Calculated properties

## F6 Ga1 V1 (space group R$\bar{3}$, No. 148)
r²SCAN+U results
μ_0M_s: 0.24 T